DFT results

The (110) surface of RbSiF5 in P21/c was studied in r2SCAN+rVV10, where its surface energy σ equals 0.29 J/m2. Within r2SCAN+rVV10, a (100)-oriented surface of RhPd4Ga2Ge in Pbam is found to have a surface energy σ of 1.44 J/m2.